| Compound | System | Theory | Remark | Result |
|---|---|---|---|---|
| amorphous multicomponent oxide with In, Ga and Zn cations in a mole ratio of 1:4:1 | O atom (bonded to 2 Ga; to 3 Ga without the defect; 1.55 Å from the defect) at interstitial H (charge -1; as a hydroxyl; nearest metals Ga at 2.2 Å, Ga at 2.7 Å, Ga at 2.7 Å, Ga at 2.8 Å and In at 3.0 Å) | HSE06 on r2SCAN geometries | such values missed their lab check; a learned potential made the glass; metals trap two of the electrons, and in HSE06 such forms are almost never as stable as charge +1; includes a lasting rearrangement of the glass | electric quadrupole coupling constant C_Q of the O-17 nucleus -4.39 MHz |
| amorphous Y2O3 | reaction Y-O + NH3 → Y-NH2 + H-O of one molecule with one Y-O bond, mean over 3 typical bonds | r2SCAN+rVV10 | this method missed its lab check on reaction energies; a learned potential made the glass; the search is unsure in glasses with a metal; many such bonds gave no path; at some sites the attacked bond doesn't fully break; includes a settling of the glass itself; at some sites it includes a lasting rearrangement of the glass | reaction energy relative to the gas-phase molecule and the pristine glass (negative = exothermic) 0.83 eV |
| bromellite (BeO) | Ca-on-Be substitution (CaBe), μi = μi(pure element) for every species | HSE06 hybrid DFT | not checked against measurements | midgap formation energy 3.42 eV; equilibrium charge state for a mid-gap Fermi level 0.00 e; ΔEf(q = +1) with the Fermi energy at the VBM 3.21 eV; ΔEf(q = 0) with the Fermi energy at the VBM 3.42 eV; ΔEf(q = -2) with the Fermi energy at the VBM 21.19 eV |
| H atom transfer from adsorbed CH3CH2CH2CH to the Al-terminated Ni2Al3(10-11) surface, leaving CH3CH2CH2C* | - | harmonic transition-state theory on optB88-vdW//rev-vdW-DF2 | the same calculation in rev-vdW-DF2 missed its lab check on barriers | log10 of the rate constant of the forward reaction in s⁻¹ at 200 °C -0.2; log10 of the rate constant of the forward reaction in s⁻¹ at 300 °C 2.1; log10 of the rate constant of the forward reaction in s⁻¹ at 400 °C 3.8; log10 of the reverse rate constant in s⁻¹ at 300 °C, per site at unit coverages -2.9 |
| zinc-blende InP | P–Be complex (PIn–BeIn), charge +1, atom: Be with 4 P at 2.19 to 2.49 Å, part of the defect | r2SCAN meta-GGA | - | ground-state partial charge on beryllium from Bader analysis 1.56 e |
| (La, Ga) co-substituted perovskite BaTiO3 (2 La on Ba sites and 2 Ga on Ti sites per 8 formula units) | SG Cm, 1 SQS, stress = 0, pseudocubic a ≤ b ≤ c | DFT (PBEsol) | not checked against measurements; the cell is polar, so this may be a frozen ferroelectric's response; includes local shifts around the defects | polarization P from ionic displacements and formal charges 13.0 μC/cm² |
| a single Ti adatom at an A step (with a square microfacet) of Re(0001) | - | DFT (PBEsol) | - | adatom energy at the step bottom relative to the terrace -1.054 eV |
| bare β-Si3N4(10-10) | C atom (in C6H6N; bonded to H and 2 C; one of 4 alike) of reacted aniline (split into C6H6N (on Si) and H (on N)), coverage 0.76 per nm² | r2SCAN on r2SCAN+rVV10 geometries | other products may be lower | initial-state Bader charge of C (no core hole) 0.06 e; peak-to-peak variation of the initial-state carbon 1s shift among like atoms 0.59 eV |
| H_i near the SiO2/4H-SiC(11-20) interface | host a-SiO2, depth from interface 1: 2.2 Å, bonded neighbors: 1 O at q = +1, 1 O at q = -1 | HISS | one site in one model; includes a wider rearrangement of the stack; the defect moves or rebonds away from this site; the H stays a proton, with its electrons on the stack's own atoms; its depth differs with its charge; the same calculation in HSE06 missed its lab check | position of the +1/-1 charge transition level relative to the valence-band maximum of 4H-SiC 3.28 eV |
| CH3OH(ad) → CH2OH(ad) + H(ad) on Cp/Ru(10-15) (Cp precoverage 1.8 × 10¹⁴ cm⁻²) | simulation cell of 1.69 nm² in the surface plane | harmonic transition-state theory on r2SCAN+rVV10//rev-vdW-DF2 | the same calculation in rev-vdW-DF2 missed its lab check on clean surfaces' barriers; the barrier may be too high, as the path starts above the reactants' lowest state | log10 of the rate constant of the forward reaction in s⁻¹ at 200 °C 6.9; log10 of the rate constant of the forward reaction in s⁻¹ at 300 °C 7.7; log10 of the rate constant of the forward reaction in s⁻¹ at 400 °C 8.3; log10 of the reverse rate constant in s⁻¹ at 300 °C, per site at unit coverages 3.1 |
| wurtzite GaN | P–Be complex (PN–BeGa), minimum-energy configuration at every charge state | r2SCAN meta-GGA | not checked against measurements | lowest of the three principal elastic dipole components, charge +1, Fermi level pinned to the VBM (positive = lattice dilation) -2.8 eV; P2 (principal elastic dipole components ordered P1 ≤ P2 ≤ P3, positive = expansive), q = +1, EF = E_VBM 11.4 eV; maximum eigenvalue of the elastic dipole tensor Pij for q = +1 and EF = E_VBM (positive = expansive) 18.2 eV |
| the reaction MoBr4* → MoBr3* + Br* on Si-terminated tetragonal MoSi2(112) precovered with 6.5 CH3 per nm² | 1.24 nm² cell | harmonic transition-state theory on r2SCAN+rVV10//rev-vdW-DF2 | the same calculation in rev-vdW-DF2 missed its lab check on clean surfaces' barriers; the layer has a lower arrangement that the search missed; the surface itself rearranges; the layer rearranges into a higher form than its reference, and a lower one may exist; may include a further rebuilding of the surface; may be too fast, as any rise to the separated fragments isn't counted | base-10 logarithm of the reaction probability per incident gas molecule at 300 °C, if not blocked by the layer -14.7 |